First-principles data

r2SCAN run on TaTiC₂ in No. 166, N_C defect, 1 in 14 finished: lattice parameter a = 3.114 Å, unit cell dimension c = 15.21 Å, average distance from the dopant site to its 6 nearest neighbors = 2.221 Å, relative variation of the volume per atom = -0.341 %
PBE run on MgHfN2 in I-42d, In substituting for Hf, 1 in 8 finished: lattice parameter a = 4.843 Å, unit cell dimension c = 9.765 Å, average distance from the dopant site to its 4 nearest neighbors = 2.177 Å, relative variation of the volume per atom = 0.449 %
r2SCAN run on Ge7Si in Pmn21 finished: lattice parameter a = 3.974 Å, cell parameter along the b axis = 13.11 Å, unit cell dimension c = 6.882 Å
r²SCAN+D3(BJ) run on TaWS2Se2 in P-6m2, P substituting for Se, 1 in 8 finished: lattice parameter a = 3.316 Å, unit cell dimension c = 12.50 Å, average distance from the dopant site to its 3 nearest neighbors = 2.388 Å, relative variation of the volume per atom = -0.468 %
PBEsol run on Ni₃Fe₂ in No. 166 finished: lattice parameter a = 2.468 Å, unit cell dimension c = 30.38 Å, mass per unit volume = 8.944 g cm⁻³, mean nearest-neighbor separation = 2.463 Å, minimum distance between any two atoms = 2.462 Å
PBEsol run on ordered PbS₀.₇₅Se₀.₂₅ in No. 166, P_Se defect, 1 in 4 finished: lattice parameter a = 4.178 Å, unit cell dimension c = 41.06 Å, average distance from the dopant site to its 6 nearest neighbors = 2.895 Å, relative variation of the volume per atom = -1.462 %
PBEsol run on Y2CdSe4 in I41/amd, S substituting for Se, 1 in 16 finished: lattice parameter a = 8.198 Å, unit cell dimension c = 11.58 Å, average distance from the dopant site to its 4 nearest neighbors = 2.689 Å, relative variation of the volume per atom = -0.804 %
PBEsol run on gamma-MoC in P-6m2 finished: lattice parameter a = 2.889 Å, unit cell dimension c = 2.805 Å, mass per unit volume = 8.843 g cm⁻³, mean nearest-neighbor separation = 2.179 Å, minimum distance between any two atoms = 2.179 Å [lab value: a = 2.898, c = 2.809 Å (WC type, 298 K), density 8.774 g/cm³ (WC type, 298 K, theoretical, from lattice constants)]